Simulation summary

According to r2SCAN, La₄HfZr₃O₁₄ [R-3m] has an isotropic aggregate VP of 6.708 km s⁻¹, a transverse acoustic velocity vT in polycrystalline form of 3.737 km s⁻¹ and a θD from the mean sound velocity of 510.0 K.
According to MACE-MPA-0+D3(BJ) (machine-learned potential), monoclinic AlGaO₃ has an excess enthalpy over a mechanical mixture of C2/m Al₂O₃ and C2/m Ga₂O₃ of -11.04 meV/atom.
At the vdW-DF-cx level, the (100) facet of ordered Ti₀.₅Zr₀.₅O₂ [P-42₁m] (7.2 Å thick film) shows an electron affinity of 4.80 eV.
At the PBE level, a carbon-for-nitrogen substitution (site 2 of 3) in ordered Hf₀.₆Ti₀.₄N [R-3m] (6.67% C doping) shows a mean density of states in a window of roughly ±0.4 eV centred on EF of 0.370 states/eV per atom.
According to SevenNet-l3i5 (machine-learned potential), a neutral phosphorus-on-gallium antisite defect (next to 2 As and 2 P) in ordered GaP₀.₅As₀.₅ [F-43m] (32 atoms per supercell, pure elements as reference) has a formation enthalpy of 1.80 eV.
According to r2SCAN, HfZrTiGeO₈ [I-4] has a theoretical largest gap near EF of 3.591 eV and a theoretical HOMO-LUMO energy gap ΔEHL of 3.591 eV.
According to PBE, ordered In₀.₂₅Ga₀.₇₅N [Pm] has a length of lattice vector a of 5.382 Å, a cell parameter along the b axis of 3.299 Å, a lattice parameter c of 5.751 Å, a calculated density of 6.179 g/cc, an average nearest-neighbour interatomic distance of 1.985 Å and an avg. distance from In to its 4 NNs of 2.138 Å.
According to PBEsol, the (100) facet of SnPb₃Se₂Te₂ [C2/m] (7.2 Å thick film) has an electron affinity of 3.94 eV.